Computed values

Si-C bond rupture in the Si(OH)₃-CH₂F model cluster by F⁻(aq), representing a pristine or plasma-processed low-k film (3 further explicit waters, etchant at 1 mol/L, associative path) was studied in LC-ωPBE-D3(BJ)/SMD//B3LYP-D4 (remark: this method missed its lab check), where its G(reactant complex) − G(separated reactants) at 25 °C equals 13.3 kJ mol⁻¹, its G(TS1) − G(separated reactants) for Si–F formation at 25 °C equals 38.4 kJ mol⁻¹, its free energy of the adduct intermediate relative to the isolated reactants at 25 °C equals 31.2 kJ mol⁻¹, its ΔG(isolated reactants → transition state 2) for Si–C cleavage accompanied by H transfer at 25 °C equals 148.7 kJ mol⁻¹ and its G(product complex) − G(separated reactants) at 25 °C equals -67.0 kJ mol⁻¹.
Within LC-ωPBE-D3(BJ)/SMD//B3LYP-D4, aqueous-phase scission of the molybdenum–oxygen bond in MoO₂(OH)-OMoO₂OH (a molecular model for MoO₃) by HF (4 further explicit waters, etchant at 1 mol/L, a path on which the metal first binds the new group) (remark: this method missed its lab check; includes the metal's uptake of water; the metal may hold too few waters; forms with a further bridge, which can be much lower, were left out) is found to have a G(reactant complex) − G(separated reactants) at 25 °C of 14.2 kJ mol⁻¹, a G_rel of the Mo–F bond-forming, H-transfer transition state TS1 (25 °C, zero at separated reactants) of 20.6 kJ mol⁻¹, a ΔG(separated reactants → intermediate) at 25 °C, with the bond still intact and a new ligand other than water on the metal of -27.0 kJ mol⁻¹, a Gibbs energy of the Mo–O cleavage/H-transfer transition state TS2 at 25 °C relative to the reactants at infinite separation of 27.4 kJ mol⁻¹ and a G(product complex) − G(separated reactants) at 25 °C of 2.6 kJ mol⁻¹.
Within ωB97M-V/C-PCM//B3LYP-D4, the aqueous cleavage of the Si-N bond of Si(NH2)F2-N(SiH3)2 (a cluster model of silicon nitride) by HF with H3PO4 (3 further explicit waters, etchant at 1 mol/L, its parts already together, associative path) (remark: this method missed its lab check) is found to have a G(reactant complex) − G(separated reactants) at 25 °C of 32.2 kJ mol⁻¹, a ΔG of the first intermediate (adduct) vs. separated reactants at 25 °C of -13.7 kJ mol⁻¹, a relative free energy of TS2 at 25 °C (Si-O bond formation, separated reactants taken as zero) of 6.8 kJ mol⁻¹, a relative free energy ΔG of the adduct INT3 at 25 °C with the separated reactants as reference of -65.1 kJ mol⁻¹, a Gibbs free energy of the fourth transition state (Si-N bond cleavage) relative to the separated reactants at 25 °C of -30.4 kJ mol⁻¹ and a G(product complex) − G(separated reactants) at 25 °C of -58.9 kJ mol⁻¹.
Within DLPNO-CCSD(T)/CBS//B3LYP-D4 plus ωB97M-V/SMD solvation, Si-Si scission by OH⁻(aq) (Si model cluster: SiH₂(SiH₃)-SiH₃) (2 further explicit waters, etchant at 1 mol/L, associative path) (remark: this method missed its lab check) is found to have a G(reactant complex) − G(separated reactants) at 25 °C of 33.1 kJ mol⁻¹, a G(TS1) − G(separated reactants) for Si–O formation at 25 °C of 42.4 kJ mol⁻¹, a ΔG of the first intermediate (adduct) vs. separated reactants at 25 °C of 27.7 kJ mol⁻¹, a Gibbs free energy ΔG at 25 °C of the second transition state, in which the Si–Si bond breaks, referenced to infinitely separated reactants of 43.8 kJ mol⁻¹, a Gibbs free energy of the second intermediate (bond cleaved, new group on the central atom) relative to the separated reactants at 25 °C of 27.7 kJ mol⁻¹ and a Gibbs free energy of TS3 (H transfer) relative to the separated reactants at 25 °C of 31.0 kJ mol⁻¹.
the aqueous cleavage of the Si-O bond of Si(OSiH3)(OH)2-OSiH3 (a cluster model of SiO2) by F⁻ (1 further explicit water, etchant at 1 mol/L, associative path) was studied in DLPNO-CCSD(T)/CBS//B3LYP-D4 plus ωB97M-V/SMD solvation (remark: this method missed its lab check; with so few waters the separated reactants lie too high, so the etchant seems too reactive), where its G(reactant complex) − G(separated reactants) at 25 °C equals -15.6 kJ mol⁻¹, its G(TS1) − G(separated reactants) for Si–F formation at 25 °C equals 7.6 kJ mol⁻¹, its free energy of the adduct intermediate relative to the isolated reactants at 25 °C equals -16.6 kJ mol⁻¹, its ΔG‡(TS2) with respect to the separated reactants for Si–O bond scission at 25 °C equals 29.8 kJ mol⁻¹ and its G(product complex) − G(separated reactants) at 25 °C equals 0.4 kJ mol⁻¹.
the Si-O bond-breaking step in wet etching of low-k OSG (modeled by the Si(CH₃)F₂-OSiH₃ cluster) by HF plus H₃O⁺ in water (3 further explicit waters, etchant at 1 mol/L, its parts already together, associative path) was studied in ωB97M-V/C-PCM//B3LYP-D4 (remark: this method missed its lab check), where its G(reactant complex) − G(separated reactants) at 25 °C equals 45.1 kJ mol⁻¹, its G_rel of the Si–F bond-forming, H-transfer transition state TS1 (25 °C, zero at separated reactants) equals 77.6 kJ mol⁻¹, its ΔG of the first intermediate (adduct) vs. separated reactants at 25 °C equals 84.2 kJ mol⁻¹, its free energy at 25 °C of the second activated complex (2 hydrogen transfers) relative to the sum of the individual reactant free energies equals 78.0 kJ mol⁻¹, its second-intermediate free energy referenced to the free reactants (adduct, 25 °C) equals 54.8 kJ mol⁻¹ and its G_rel of the 3rd TS (Si-O bond-breaking step, T = 25 °C, zero at isolated reactants) equals 63.1 kJ mol⁻¹.
the SiF₂-O Si-O bond of the ring SiF₂O(SiH₂O) (a strained SiO₂ cluster model) cleaved by HF with H₃O⁺ in water (3 further explicit waters, etchant at 1 mol/L, its parts already together, associative path) was studied in DLPNO-CCSD(T)/CBS//B3LYP-D4 plus ωB97M-V/SMD solvation (remark: this method missed its lab check), where its G(reactant complex) − G(separated reactants) at 25 °C equals 33.0 kJ mol⁻¹, its free energy of the adduct intermediate relative to the isolated reactants at 25 °C equals -32.7 kJ mol⁻¹ and its G(product complex) − G(separated reactants) at 25 °C equals -108.6 kJ mol⁻¹.
Within ωB97M-V/SMD//B3LYP-D4, the attack of aqueous F⁻, accompanied by NH₄⁺, on SiGe (modeled by the SiH(GeH₃)(OH)-GeH₃ cluster) with rupture of the Si–Ge bond (3 further explicit waters, etchant at 1 mol/L, its parts already together, associative path) (remark: this method missed its lab check) is found to have a G(reactant complex) − G(separated reactants) at 25 °C of 18.2 kJ mol⁻¹, a ΔG of the first intermediate (adduct) vs. separated reactants at 25 °C of 29.6 kJ mol⁻¹, a ΔG‡(TS2) with respect to the separated reactants for Si–Ge bond scission at 25 °C of 40.5 kJ mol⁻¹, a Gibbs free energy of the second intermediate (bond cleaved, new group on the central atom) relative to the separated reactants at 25 °C of 28.6 kJ mol⁻¹, a Gibbs free energy of TS3 (H transfer) relative to the separated reactants at 25 °C of 32.1 kJ mol⁻¹ and a G(product complex) − G(separated reactants) at 25 °C of -58.3 kJ mol⁻¹.
Within PBE0-D3(BJ)/SMD//B3LYP-D4, Ge-H bond cleavage in GeH(SiH₃)₂-H, a SiGe cluster model, by aqueous HF with H₃O⁺ (3 further explicit waters, etchant at 1 mol/L, its parts already together, direct path with no adduct) (remark: this method missed its lab check) is found to have a G(reactant complex) − G(separated reactants) at 25 °C of 33.1 kJ mol⁻¹, a transition-state Gibbs energy with respect to the separated reactants at 25 °C (Ge-F bond forming, Ge-H bond breaking, 3 hydrogen transfers) of 134.9 kJ mol⁻¹ and a G(product complex) − G(separated reactants) at 25 °C of 28.5 kJ mol⁻¹.